Formula & Space group & Functional & Remark & Bulk modulus B [GPa] \\
\hline
Lu$_2$NbPO$_8$ & P$\bar{4}$2m & PBEsol & - & 170 \\
Lu$_2$Hf$_2$O$_5$Se$_2$ & I4/mmm & MACE-MPA-0 (machine-learned potential) & - & 133 \\
SnPtS3Se & C2/m & PET-OMAD-S (machine-learned potential) & - & 40 \\
LiLa$_2$AgO$_2$Se$_2$ & P$\bar{4}$m2 & PBEsol & - & 71 \\
YPtSb & F-43m & PET-OMAD-S (machine-learned potential) & - & 105 \\
CsNa$_2$As & Fm$\bar{3}$m & PBEsol & - & 21 \\
antiperovskite Ti3InC & Pm-3m & PBEsol & - & 159 \\
Co$_4$Ni$_2$AlIn$_5$ & I4/mmm & PBEsol & - & 154 \\
IrPd$_3$Zn$_4$ & P4/mmm & MACE-MPA-0 (machine-learned potential) & - & 143 \\
PtZn$_2$Ga & P4/mmm & HSE06 & - & 120 \\
Ti3Mo4 & R3m & PBEsol & - & 198 \\
MnAl2Si & P63/mmc & SevenNet-l3i5 (machine-learned potential) & - & 108 \\
PdAuCuSn$_2$ & P3m1 & HSE06 & - & 101 \\
Pd$_7$Ga & Fm$\bar{3}$m & GFN1-xTB (tight binding) & - & 142 \\
Zn2GeSeS3 & Cm & PBEsol & - & 43 \\
Mg$_4$RhAu & P4/mmm & SevenNet-l3i5 (machine-learned potential) & doubtful: it relaxed to a cell whose proportions differ from the given one's by over 8% & 73 \\
HfPtNiZn & F$\bar{4}$3m & HSE12+SOC & - & 176 \\
Zn$_6$Te$_5$O & P31m & PBEsol & - & 58 \\
ordered CdS$_{0.25}$Te$_{0.75}$ & Pmn2$_1$ & SevenNet-l3i5 (machine-learned potential) & - & 37 \\
LaYSe2 & P4/mmm & PET-OMAD-S (machine-learned potential) & - & 79 \\
Ti$_3$Ge & Pm$\bar{3}$n & r²SCAN & - & 133 \\
SrHSI & P6$_3$mc & PBEsol & - & 21 \\
Li$_2$MgZnBi$_2$ & P$\bar{4}$m2 & PET-OMat-S (machine-learned potential) & - & 31 \\
LaAuS$_2$ & C2/m & PBEsol & - & 40 \\